- Pmmn CuTe(001) on I-42d CaGeN2(100), fit 2: r2SCAN+rVV10 shortest film–substrate distance 2.09 Å, interfacial dipole 0.331 eV